{"formula": "Yb2Fe12P7", "sg": "P-6", "xc": "r2SCAN meta-GGA", "E above hull [meV atom⁻¹]": 24}
{"formula": "Sr4Cr3O10", "sg": "Cmce", "xc": "r2SCAN+U", "E above hull [meV atom⁻¹]": 13, "density ρ [g/cm3]": 5.46}
{"formula": "In3Sn2", "sg": "Immm", "xc": "r2SCAN meta-GGA", "E above hull [meV atom⁻¹]": 101}
{"formula": "V2PtGe", "sg": "P4/mmm", "xc": "r2SCAN meta-GGA", "E above hull [meV atom⁻¹]": 34}
{"formula": "orthorhombic Ba4PS2", "sg": "Cmcm", "xc": "r2SCAN+rVV10", "E above hull [meV atom⁻¹]": 76, "cohesive energy Ec [eV atom⁻¹]": 4.45, "density ρ [g/cm3]": 4.29}
{"formula": "monoclinic CrH2Br6", "sg": "C2/c", "xc": "r2SCAN+U+rVV10", "E above hull [meV atom⁻¹]": 94, "density ρ [g/cm3]": 3.74}
{"formula": "orthorhombic Y4C2Sb", "sg": "Cmcm", "xc": "r2SCAN meta-GGA", "E above hull [meV atom⁻¹]": 7, "cohesive energy Ec [eV atom⁻¹]": 5.61, "DOS at the Fermi level [per eV per atom]": 0.07, "Sommerfeld constant without mass enhancement [mJ/(mol K²)]": 1.12, "density ρ [g/cm3]": 5.48, "heat of formation with spin-orbit effects included [eV atom⁻¹]": -0.720}
{"formula": "Ba3PdBi", "sg": "P21/m", "xc": "r2SCAN+rVV10", "E above hull [meV atom⁻¹]": 92, "cohesive energy Ec [eV atom⁻¹]": 3.50, "DOS at the Fermi level [per eV per atom]": 0.22, "Sommerfeld constant without mass enhancement [mJ/(mol K²)]": 2.55, "density ρ [g/cm3]": 5.74}
{"formula": "tetragonal NbV4Ru5", "sg": "P4/mmm", "xc": "r2SCAN meta-GGA", "E above hull [meV atom⁻¹]": 23}
{"formula": "Ba5P3", "sg": "P63/mcm", "xc": "r2SCAN+rVV10", "E above hull [meV atom⁻¹]": 0.0, "cohesive energy Ec [eV atom⁻¹]": 3.91}
{"formula": "orthorhombic TiCoZn2", "sg": "Pmmn", "xc": "r2SCAN meta-GGA", "E above hull [meV atom⁻¹]": 56}
{"formula": "monoclinic Na2CdUSe4", "sg": "P2/m", "xc": "r2SCAN+rVV10", "E above hull [meV atom⁻¹]": 30}